DFT results

Formula  Symmetry  Case  Functional  Remark  Result
Ge2SbGaSe5  P3m1, #156  -  r2SCAN  doubtful: the gap is so narrow that the bands may be crossed or inverted  computed E_g^dir 0.470 eV
Ba2CaTeO6  Fm-3m  -  PET-OMat-S+D3(BJ) (machine-learned potential)  -  mean atomic volume 15.0 Å3/atom
Ba3SSe2  P-6m2, #187  -  PBE  -  effective mass of electrons 0.62 mₑ
niobium molybdenum sulfide (NbMoS4)  -  two-dimensional (2D) nanosheet  PBE  -  electron affinity χ 5.86 eV
Fe9Co7 intermetallic  Pm-3m, #221  uniaxial strain ε = -2.4% along [110]  MACE-MPA-0 (machine-learned potential)  -  mean atomic volume 11.6 Å3/atom
ordered Sn0.5Ge0.5  Fmmm, #69  +1.5% (001) biaxial strain  MACE-MPA-0 (machine-learned potential)  -  mean atomic volume 24.0 Å3/atom
In2Ga2P3Sb  Amm2, #38  -  PET-OMat-S (machine-learned potential)  without LO-TO splitting  top zone-centre optical mode 313 1/cm
Pt2CuAl intermetallic  P4/mmm, #123  -  PBE  -  cell parameter a 3.998 Å; c 3.532 Å; volumetric mass density 14.14 g/cm^3; mean nearest-neighbour (NN) spacing 2.667 Å; shortest center-to-vertex distance in the Al coordination polyhedron 2.667 Å; longest center-to-vertex distance in the Al coordination polyhedron 2.827 Å